DFT results

formula  system  method  remark  Fermi contact term for ¹¹⁵In [MHz]  smallest-magnitude principal value of the ¹¹⁵In hyperfine tensor [MHz]  principal value of A(¹¹⁵In) with the second-largest magnitude [MHz]  largest-magnitude principal value of the ¹¹⁵In hyperfine tensor [MHz]
a-InGaZnO4 (cooling rate 270 K/ps)  In atom (neighbours O at 2.02, 2.08, 2.10, 2.27 and 2.35 Å; nearest metal In at 3.28 Å; 6.81 Å from the defect) at an O vacancy holding one H (charge 0; as H on metal; the missing O was bonded to 2 In and 1 Zn; nearest metals In at 1.8 Å, In at 2.0 Å, In at 2.6 Å, Ga at 3.2 Å and Ga at 3.3 Å)  HSE06 on r²SCAN geometries  not checked against measurements; a learned potential made the glass; this method's Ga and In couplings were 30 to 70% too small in two measured radicals; the isotropic part lacks core polarization; this form is never the stable one in HSE06  45.4  44.0  44.1  48.1
In-Zn-O in the amorphous phase (In:Zn at. ratio 1:1)  In atom (neighbours O at 2.12, 2.12, 2.16, 2.17 and 2.19 Å; nearest metal Zn at 2.99 Å; 4.8 Å from the defect) at an O vacancy (charge +1; the missing O was bonded to 3 In and 1 Zn; nearest metals Zn at 1.8 Å, In at 2.1 Å, In at 2.1 Å, In at 2.9 Å and In at 3.1 Å)  HSE06 on r²SCAN geometries  not checked against measurements; a learned potential made the glass; it may ionize in a larger cell; this method's Ga and In couplings were 30 to 70% too small in two measured radicals; the isotropic part lacks core polarization; this form is never the stable one in HSE06  68.4  67.2  67.4  70.7
amorphous In-Ga-Zn oxide (In:Ga:Zn = 3:2:1)  In atom (neighbours O at 2.06, 2.11, 2.12, 2.13, 2.40 and 2.47 Å; nearest metal In at 3.11 Å; 4.9 Å from the defect) at an O vacancy (charge +1; the missing O was bonded to 2 In and 2 Ga; nearest metals Ga at 1.8 Å, Ga at 1.9 Å, In at 2.2 Å, In at 2.4 Å and Ga at 3.5 Å)  LAK on r²SCAN geometries  not checked against measurements; a learned potential made the glass; the isotropic part lacks core polarization; this form is never the stable one in HSE06  102  95.0  96.0  113
amorphous multicomponent oxide with In, Ga and Zn cations in a mole ratio of 3:1:2  In atom (neighbours O at 2.12, 2.16, 2.17, 2.22, 2.24 and 2.27 Å; nearest metal Zn at 3.23 Å; 4.0 Å from the defect) at interstitial H (charge 0; as H on metal; nearest metals Zn at 1.9 Å, In at 2.0 Å, Ga at 2.6 Å, In at 2.9 Å and Zn at 3.0 Å)  DFT (r2SCAN)  a learned potential made the glass; the structure isn't a minimum in HSE06; this method's Ga and In couplings were 30 to 70% too small in two measured radicals; the isotropic part lacks core polarization; this form is never the stable one in HSE06  -48.6  -47.9  -48.4  -49.4